Q: What does rev-vdW-DF2 give for the band of the Mo-Cl stretch of Cl bonded to Mo and Ti (mixed with the motion of the slab's own bonds; 2 modes per cell) at the reacting site after the step MoO2Cl2 → MoO2Cl* + Cl* on bare TiN(100) (1.2 nm² cell) (remark: the product may have lower forms)?
A: The mean length of the bonds involved in the stretch is 2.403 Å.

Q: What does r2SCAN on HSE06 geometries give for substitutional Bi on the La site in A-lanthanum oxide (charge +1, spin 1/2, about C3v symmetry, nucleus: O with 1 Bi at 2.14 Å and 3 La at 2.42 to 2.43 Å, 2.75 Å from the atom with the most spin) (remark: this charge is never the stable one; in a test radical the isotropic part was over 25% off the all-electron value)?
A: The Fermi contact hyperfine coupling a_iso of ¹⁷O is 4.10 MHz and the anisotropic ¹⁷O hyperfine coupling constant b (A∥ = a + 2b) is -1.12 MHz.

Q: What does LAK on r2SCAN geometries give for an In atom (neighbours O at 2.13, 2.14, 2.14 and 2.15 Å; H at 1.85 Å; nearest metal In at 3.28 Å; 1.85 Å from the defect) at interstitial H (charge -1; as H on metal; nearest metals In at 1.8 Å, In at 2.1 Å, Zn at 3.0 Å, In at 3.1 Å and In at 3.4 Å) in a-In–Ga–Zn–O with cation ratio In:Ga:Zn = 4:1:1 (remark: such values missed their lab check, which had only other elements; a learned potential made the glass; usually not the lowest form at this charge)?
A: The ¹¹⁵In quadrupolar coupling constant C_Q is 206 MHz and the quadrupolar asymmetry parameter ηQ is 0.48.

Task: estimate the LDA result for antipolar orthorhombic (Pbca) Hf0.5Zr0.5O2 with Ti on 12.5% of the cation sites (clamped to the polar phase's (111) plane at +2% biaxial strain, in its own lowest orientation, one quasi-random Hf14Zr14Ti4O64 cell) (remark: not checked against measurements).
Answer: ΔE relative to the polar Pca2_1 film -0.4 meV per formula unit

Task: estimate the HSE06 result for a complex of Te on a lattice site and S on a lattice site in diamond cubic silicon (ground-state structure at each charge state q).
Answer: charge-state +1 relaxation volume, Fermi level pinned to the valence band edge 11.8 Å3, relaxation volume of the defect with charge +1, electron chemical potential at the CBM 8.9 Å3, formation energy shift per percent of tensile biaxial (001) strain, q = +1, at EF = EV -91 meV/%, rate of change of the formation energy with uniaxial-stress tensile strain along [110], q = +1, Fermi energy at the valence band edge, lowest value over orientations -75 meV/% and formation energy change per unit tensile strain under [110] uniaxial stress, highest value over orientations, q = +1, EF at the valence band maximum -9 meV/%

Task: estimate the PBEsol on HSE06 geometries result for Ca on Al's site next to Zr on Al's site in wurtzite AlN (P63mc) (charge +1, spin 1/2, about C1 symmetry, nucleus: Al with 4 N at 1.85 to 1.90 Å, 1.9 Å from the atom with the most spin, the higher in isotropic coupling's size of 2 such) (remark: the isotropic part lacks core polarization).
Answer: ²⁷Al Fermi contact coupling A_iso -20.0 MHz and ²⁷Al dipolar hyperfine coupling b (A∥ = a_iso + 2b) 0.44 MHz

Q: What does r2SCAN give for layered hexagonal (held flat) AlN with Ga on 8.33% of the cation sites and Gd on 8.33% of the cation sites (stress-free, one quasi-random Al40Ga4Gd4N48 cell) (remark: not checked against measurements)?
A: The energy relative to the wurtzite phase is 273.7 meV per formula unit.

Q: What does r2SCAN give for an In atom (bonded to 5 O at 2.04 to 2.19 Å) in amorphous In-Ga-Zn oxide (In:Ga:Zn = 10:1:1) (defect-free, quenched sample 5) (remark: such values missed their lab check, which had only other elements; a learned potential made the glass)?
A: The ¹¹⁵In quadrupolar coupling constant C_Q is -159 MHz and the quadrupolar asymmetry parameter ηQ is 0.15.

Q: What does B2GP-PLYP-D3(BJ)//ωB97X-D3(BJ) give for the gas-phase ion-pair formation e⁻ + Co(MeCp)(chd) → Co(chd)⁺ + MeCp⁻ + e⁻ (chd: 1,3-cyclohexadiene) (remark: not checked against measurements)?
A: The Eth (thermochemical, 0 K) is 9.44 eV.

Q: What does ωB97M-V/SMD//B3LYP-D4 give for Si-N bond breaking by H2O, with assistance from NH3, in the water-solvated Si(CH3)2(NH2)-NHSiH3 cluster model of SiCN (associative attack at 1 molar etchant, with 3 more water molecules included explicitly) (remark: this method missed its lab check)?
A: The ΔGRC relative to isolated reactants (T = 25 °C) is 21.1 kJ mol⁻¹, the free energy of TS1 (Si–O formation with H transfer) relative to the isolated reactants at 25 °C is 88.0 kJ mol⁻¹, the free energy of the adduct intermediate relative to the isolated reactants at 25 °C is 14.0 kJ mol⁻¹, the ΔG(TS2, Si–N cleavage + 2 H transfers) vs. separated reactants at 25 °C is 62.3 kJ mol⁻¹ and the product-complex free energy at 25 °C, referenced to the free reactants is -7.0 kJ mol⁻¹.

Task: estimate the r2SCAN result for a complex of interstitial N and substitutional Mn on the Ga site in α-gallium nitride (ground-state structure at each charge state q) (remark: not checked against measurements).
Answer: lowest eigenvalue of the elastic dipole tensor in charge state -1, with the Fermi level at the VBM (positive for lattice expansion) 11.7 eV, intermediate principal component of the defect elastic dipole in charge state -1, Fermi energy at the valence-band maximum, positive for a defect that expands the host 13.6 eV and highest principal component of the elastic dipole tensor, P_max (charge state -1, Fermi level at the valence band maximum, positive for expansion of the host) 15.5 eV

Task: estimate the r2SCAN result for Sn_Rh at the Σ5 (310)[001] STGB of CsCl-type RhAl (replacing the most tightly squeezed rhodium atom, one solute atom for every 0.84 nm²) (remark: not checked against measurements).
Answer: E_seg vs. substitutional solute in bulk RhAl (E_seg < 0: segregation favored) -0.68 eV

Task: estimate the PBEsol on r2SCAN geometries result for dissolved Cu in Ag (Fm-3m) (remark: the same calculation in r2SCAN missed its lab check on differences between solutes).
Answer: activation energy for vacancy-mediated diffusion at equilibrium, referenced to the most stable site 1.69 eV

Q: What does RPBE//rev-vdW-DF2 give for the reaction cyclo[CCHCHCHCH]* → CHCHCHCHC* on Si-terminated HfSi(210) (axes b < c < a) (remark: not checked against measurements)?
A: The reaction energy relative to isolated adsorbed species, without coadsorbate interactions is 0.52 eV.

Task: estimate the HSE06 on r2SCAN geometries result for an O atom (bonded to 2 In and 2 Zn; 2.87 Å from the defect) at an O vacancy holding one H (charge +1; as H on metal; the missing O was bonded to 4 Zn; nearest metals Zn at 1.9 Å, Zn at 1.9 Å, Zn at 2.4 Å, Zn at 3.1 Å and Zn at 3.2 Å) in amorphous In-Zn oxide (In:Zn = 1:2) (remark: such values missed their lab check; a learned potential made the glass).
Answer: C_Q(¹⁷O) -2.19 MHz

Q: What does r2SCAN + T-matrix give for a P interstitial in monoclinic hafnium oxide (charge state +3) (remark: not checked against measurements; the defect's scattering is probably a little low; a charged defect's resonance can depend on the cell's size; the host's anharmonic force constants fit less well than usual)?
A: The ν_res, lowest resonant scattering frequency of phonons, sharp or broad, from phase shifts is 4.5 THz.

Task: estimate the r2SCAN result for an In atom (bonded to 5 O; 3.82 Å from the defect) at an O vacancy holding one H (charge +1; as H on metal; the missing O was bonded to 2 In and 1 Ga; nearest metals Ga at 1.9 Å, In at 2.1 Å, In at 2.2 Å, In at 3.4 Å and In at 3.6 Å) in amorphous In-Ga oxide (In:Ga = 2:1) (remark: such values missed their lab check, which had only other elements; a learned potential made the glass; the sign means little, as η is near 1).
Answer: ¹¹⁵In quadrupolar coupling constant C_Q 358 MHz and quadrupolar asymmetry parameter ηQ 0.94

Task: estimate the r2SCAN result for an In atom (bonded to 5 O and 1 H; to 5 O without the defect; 1.89 Å from the defect) at interstitial H (charge -1; as H on metal; nearest metals In at 1.9 Å, Ga at 1.9 Å, Zn at 2.0 Å, Ga at 3.1 Å and Ga at 3.3 Å) in a-In–Ga–Zn–O with cation ratio In:Ga:Zn = 1:3:2 (remark: such values missed their lab check, which had only other elements; a learned potential made the glass; usually not the lowest form at this charge).
Answer: ¹¹⁵In quadrupolar coupling constant C_Q 155 MHz and quadrupolar asymmetry parameter ηQ 0.82

Q: What does ωB97M(2) with measured sublimation enthalpies and rev-vdW-DF2's formation energy of the solid give for the reaction 7 Al(CH3CH(CH2)CH3)3(g) + RuF5(g) → RuAl2(s) + 5 Al(CH3CH(CH2)CH3)2F(g) + 11 CH3C(CH2)CH3(g) + 11/2 H2(g) (remark: the same calculation in ωB97M-V missed its lab check)?
A: The 298 K reaction enthalpy is -7.18 eV.

Task: estimate the rev-vdW-DF2 on r2SCAN+rVV10 geometries result for the reaction Ga-O + H2O → Ga-OH + H-O of one molecule with one Ga-O bond in InGaZnO4 with an amorphous structure (at one typical 1.84 Å bond of the attacked GaO4 unit, leaving O shared by 2 Ga and 1 Zn, its other bonds at 118° and 122° to this one) (remark: barely checked against measurements; a learned potential made the glass; other bonds change too; probably about 0.2 eV too low, to judge by coupled cluster on molecules; the search is unsure in glasses with a metal; the attacked bond doesn't fully break; includes a lasting rearrangement of the glass).
Answer: E(TS) − E(free molecule) − E(empty glass) 1.55 eV

Task: estimate the r2SCAN molecular dynamics result for one impact of a neutral 35 eV Ar atom on freestanding monolayer h-BN (incident along the normal, on a line that passes 0.71 Å from B at the top and 0.73 Å from N at the top, slab at 0 K) (remark: not checked against measurements; one trajectory, not a mean).
Answer: number of substrate bonds left broken 0.00

Q: What does rev-vdW-DF2 give for a single In adatom on bare β-Mo2N(001)?
A: The shortest distance to an Mo atom at the most stable adsorption site is 2.90 Å, the zad − z_top(clean) at the lowest-energy site is 1.69 Å, the q_Bader at the most stable adsorption site is 0.00 e and the adatom local spin magnetic moment, magnitude, by Hirshfeld analysis at the energetically most favorable site is 0.00 μB.

Q: What does ωB97X-D3(BJ) give for the bimolecular oxidative-addition reaction between IrH(CO)3(g) and Si2H6(g) producing IrH(SiH3)2(CO)3(g)?
A: The entropy of reaction at 298 K and 1 bar is -168.4 J/(mol K) and the ΔZPE of reaction is 11.8 kJ mol⁻¹.

Q: What does PBEsol give for the band of the rock of CH3 bonded to Si (mixed with the rock of CH3 bonded to Mo and Si; the lower in wavenumber of 2 such; one mode per cell) at the reacting site before the step F* + SiMe3* → SiMe3F (earlier: SiMe3F dissociates at its bond to F) on bare Mo(110) (1.1 nm² cell) (remark: such values missed their lab check in r2SCAN+rVV10)?
A: The harmonic wavenumber is 696 cm⁻¹.